| Formula | Symmetry | System | Method | Remark | Result |
|---|---|---|---|---|---|
| Nb | Im-3m | fully relaxed (123)[-1-11] shear deformation | DFT (r2SCAN) | the structure may change to another form before the highest stress | volume change (at 17.5% shear strain) 0.8 %; volume change (at 21% shear strain) 1.2 %; volume change (at 22.8% shear strain) 1.3 %; volume change (at 24.5% shear strain) 1.5 % |
| benzaldehyde adsorbed on bare Cu2O(111) | - | coverage 0.81 per nm², intact | r2SCAN+rVV10 | - | deformation energy of the surface 0.85 eV; deformation energy of the adsorbate 0.26 eV; interaction energy of the deformed adsorbate and surface -2.80 eV; nonlocal dispersion term of the adsorption energy -0.62 eV |
| wurtzite Al0.75Sc0.25N with Hf on 6.25% of the cation sites and compensating vacancies on 2.08% of the cation sites | - | (0001) film at -3% biaxial strain, one quasi-random Al32Sc12Hf3N48 cell, single domain | DFT (PBEsol) | not checked against measurements | elastic constant C11 308 GPa; elastic constant C12 170 GPa; elastic constant C13 132 GPa; elastic constant C33 245 GPa; elastic constant C44 78 GPa |
| gaseous GeH(OH)⁺ | - | doublet, cation of: hydrido(hydroxo)germanium | ωB97X-D3(BJ) | - | Hirshfeld charge on the Ge atom 0.88 e; Hirshfeld charge on the lone H on the central Ge 0.09 e; Hirshfeld charge on the hydroxo ligand 0.04 e; Hirshfeld spin population on the Ge atom 0.65; Hirshfeld spin population on the lone H on the central Ge 0.20; Hirshfeld spin population on the hydroxo ligand 0.15 |
| a free-standing (100) film of 6 cation layers cut from polar orthorhombic (Pca21) Hf0.5Zr0.5O2 | - | polar axis c, Hf and Zr in alternate planes, with 2 HCl taken up on each face per 26 Å² cell | r2SCAN+rVV10 | not checked against measurements | mean bond length of Cl bound to 1 cation (at the polarization's negative face) 2.53 Å; mean Bader charge of Cl bound to 1 cation (at the polarization's negative face) -0.68 e; mean bond length of Cl bound to 2 cations (at the polarization's negative face) 2.66 Å; mean Bader charge of Cl bound to 2 cations (at the polarization's negative face) -0.66 e; mean bond length of O bound to 3 cations (at the polarization's negative face) 2.10 Å; mean Bader charge of O bound to 3 cations (at the polarization's negative face) -1.31 e |
| the gas-phase ion-pair formation e⁻ + OsH4 → OsH3⁺ + H⁻ + e⁻ | - | - | r2SCAN-D4//ωB97X-D3(BJ) | not checked against measurements | thermochemical threshold energy at 0 K 10.87 eV |
| amorphous TiO2 with 4.1 OH per 100 Å² of surface | - | tricarbonyl(trimethylenemethane)ruthenium adsorbed on a full inhibitor layer of pyridine (bound by pyridine + H* → C5H6N*; 1.4 per nm²), in-plane cell area 1.46 nm² | rev-vdW-DF2//r2SCAN+rVV10 | not checked against measurements; one patch of a glass that a learned potential made; the reference layer relaxed to a lower form | molecular adsorption energy (negative if bound) -0.61 eV |
| gas-phase ion-pair dissociation e⁻ + RuH2(PF3)2 → RuH(PF3)2⁺ + H⁻ + e⁻ | - | - | r2SCAN-D4//ωB97X-D3(BJ) | not checked against measurements | thermochemical threshold energy at 0 K 9.30 eV |
| the reaction SiHI3* → SiI3* + H* on Ni-terminated δ-Ni2Si(100) (axes b < a < c) | - | - | harmonic transition-state theory on RPBE//rev-vdW-DF2 | it probably has a faster way to split | log10 of the forward rate constant in s⁻¹ (200 °C) 13.0; log10 of the forward rate constant in s⁻¹ (300 °C) 13.1; log10 of the forward rate constant in s⁻¹ (400 °C) 13.1; log10 of the backward rate constant in s⁻¹ (300 °C, per site at unit coverages) 7.6; log10 of the reaction probability per collision from the gas (300 °C) 0.0 |
| amorphous Al2O3 with 7.2 OH per 100 Å² of surface | - | reaction O-H* + Mo(NtBu)2(NMe2)2 → O-Mo(NtBu)2(NMe2)* + HNMe2 (Mo(NtBu)2(NMe2)2 = bis(tert-butylimido)bis(dimethylamido)molybdenum) at a full inhibitor layer of (dimethylamino)trimethylsilane (bound by SiMe3(NMe2) + H* → SiC3H9* + C2H7N; 2.7 per nm²), in-plane cell area 1.11 nm² | rev-vdW-DF2//r2SCAN+rVV10 | not checked against measurements; crowded by its periodic images; one patch of a glass that a learned potential made; the slab has a lower form | activation barrier (from the adsorbed state) 3.00 eV |
| Cu | Fm-3m | cleavage along a (111) plane decorated with H interstitials, 9.04 H atoms/nm² (1 per 2 primitive surface cells), charge-neutral supercell, cleaved between atomic layers 2.06 Å apart | RPBE on rescaled r2SCAN geometries | not checked against measurements | relaxed work of separation (both faces together) 1.353 J/m² |
| W (110), bare | - | Mo(CO)6 adsorbed on a full inhibitor layer of (dimethylamino)trimethylsilane (bound by SiMe3(NMe2) → SiC5H14N* + ½ H2; 2.0 per nm²), less one molecule per cell,, in-plane cell area 1.48 nm² | transition-state theory on r2SCAN+rVV10 | not checked against measurements; with estimated vibrations | Arrhenius activation energy of molecular desorption (250 °C) 0.73 eV; log10 of the prefactor of molecular desorption in s⁻¹ (250 °C) 19.5; log10 of the rate constant of molecular desorption in s⁻¹ (150 °C) 10.8; log10 of the rate constant of molecular desorption in s⁻¹ (250 °C) 12.5 |